stannite-type copper zinc tin selenide, In-on-Cu substitution, substitution level 1/10 | LDA (remark: doubtful: it includes the strain energy of another functional's geometry) | ΔE_sub 0.43 eV
Ta5TiC5Si in Cm, O substituting for C (site 4 of 5), 10% O | r²SCAN | a-axis lattice constant 10.37 Å | b-axis lattice constant 3.099 Å | unit-cell edge length c 10.02 Å | doped-site bond distance d_avg, averaged over the 5 nearest neighbours 2.229 Å | lattice volume change on a per-atom basis -1.765 %
wurtzite-stannite Cu2HgGeS4 in Pmn21, Ga substituting for Ge, 1 in 4 | r²SCAN | ΔE_sub -0.84 eV
Ti4InBiN2 in P-6m2, B-on-N substitution, substitution level 1/8 | r²SCAN+rVV10 | density of states within about 0.4 eV of the Fermi energy 0.608 states/eV per atom
CaInF6(001) surface in Fm-3m, thickness t = 8.6 Å | HSE06 | calculated E_g 0.00 eV
YSc4N5(100) surface in I4/m, thickness t = 10.8 Å | HSE06 | calculated E_g 1.32 eV
ScTaRuFe in F-43m | PBEsol | B_0 208 GPa
TiTaAl(10-10) surface in P6_3/mmc, thickness t = 7.9 Å | HSE12 | vacuum work function 3.96 eV
WPd6Zn in P4/mmm, neutral W on the Zn site, 32-atom simulation cell, with respect to the elemental phases | PET-OMAD-S (machine-learned potential) | defect formation energy 2.25 eV
Tl2LiAgI2Cl2 in Pmm2 | BEEF-vdW | electron effective mass 0.92 mₑ
Co5Ni2Ge4 in P3m1, Pt-on-Co substitution (next to 7 Co, 6 Ge and 1 Ni), substitution level 1/15 | PBEsol | ΔE_sub -0.05 eV
LiAgHgBr4 in I-4 | r²SCAN | B_0 14 GPa
Sr2Au3Ga4Bi in P-4m2, neutral Au vacancy (8-fold site), 30 atoms/cell | r²SCAN | average outward breathing displacement of the defect's nearest neighbours 0.101 Å | displacement d_max of the most displaced host atom 0.346 Å
TiMo8(010) surface in C2/m, thickness t = 8.8 Å | MACE-MPA-0 (machine-learned potential) | E_surf 2.76 J/m²
Ag3Sn(100) surface in I4/mmm, thickness t = 6.3 Å | HSE06 (remark: doubtful: it includes the strain energy of another functional's geometry) | E_surf 0.76 J/m²
Au2Cu3In(10-10) surface in P-62m, thickness t = 12.7 Å | r²SCAN | average nearest-neighbor distance ⟨d_NN⟩ 2.547 Å | z_max − z_min of the slab's atomic positions 12.05 Å | shortest nearest-neighbor distance 2.394 Å
NbRhAu(110) surface in I4mm, thickness t = 11.9 Å | r²SCAN | E_surf 1.61 J/m²
Ta4RhCo in P4/mcc, Fe-on-Co substitution, substitution level 1/4 | r²SCAN | density of states within about 0.4 eV of the Fermi energy 0.828 states/eV per atom
Ag2Al(010) surface in P2_1/m, thickness t = 7.5 Å | HSE06 (remark: doubtful: it includes the strain energy of another functional's geometry) | E_surf 0.97 J/m²
Sr2CaIn2As4(110) surface in C2/m, thickness t = 8.1 Å | mTASK | electron affinity χ 3.11 eV
actinium oxychloride(100) surface in P4/nmm, thickness t = 10.5 Å | MACE-MPA-0 (machine-learned potential) | E_surf 0.65 J/m²
potassium hexafluorophosphate(11-20) surface in R-3, thickness t = 11.0 Å | vdW-DF-cx | ionization potential (IP) 8.92 eV
Ge3O4 in Pbam | SG4 | calculated E_g^dir 1.641 eV
Ca4Ru4BC3 in I4mm | PBEsol | polycrystalline transverse sound velocity 2.981 km s⁻¹ | Θ_D (elastic) 369.4 K
Ta2WB2(100) surface in P4/mbm, thickness t = 9.1 Å | r²SCAN | E_surf 3.93 J/m²
MgNi2Ga, (110) film, about 8 Å thick, with Sn for the outermost Ga | mBEEF | density of states within about 0.2 eV of the Fermi energy 0.614 states/eV per atom
Gd2CoAl4Ge2(101) surface in I4/mmm, thickness t = 8.0 Å | vdW-DF2 | calculated E_g 0.00 eV
La3Pt2Si4(110) surface in C2/m, thickness t = 7.8 Å | HSE06 | vacuum work function 3.50 eV
Au10Zn2Bi in P-1 | HSEsol | density of states within about 0.4 eV of the Fermi energy 0.282 states/eV per atom
V3Mo5N8 in P2/m, neutral vanadium vacancy (site 1 of 2), 32-atom simulation cell, with respect to the elemental phases | r²SCAN | defect formation energy 1.62 eV
ScPtIn2(100) surface in I4/mmm, thickness t = 11.2 Å | TM | vacuum work function 4.02 eV
MgSn4Se5 in C2/m, Ge-on-Sn substitution (site 2 of 2), substitution level 1/12 | optB88-vdW (remark: doubtful: it includes the strain energy of another functional's geometry) | ΔE_sub 0.44 eV